First-principles data

Within r2SCAN+rVV10, the tetragonal TaO<sub>2</sub> (100)/tetragonal ThOTe (001) interface is found to have a shortest distance across of 3.20 Å and an interface dipole of -0.14 eV. the tetragonal Sn (110)/monoclinic Zn<sub>2</sub>V<sub>2</sub>O<sub>7</sub> (111) interface was studied in r2SCAN+rVV10, where its shortest distance across equals 2.09 Å and its interface dipole equals -1.29 eV. Within r2SCAN+rVV10, the orthorhombic PtSi (100)/orthorhombic KAs (001) interface is found to have a shortest distance across of 2.44 Å and an interface dipole of 3.27 eV. Within r2SCAN+rVV10, the hexagonal Ti (0001)/orthorhombic Cu<sub>2</sub>HgSiSe<sub>4</sub> (010) interface is found to have a shortest distance across of 2.44 Å and an interface dipole of -0.34 eV.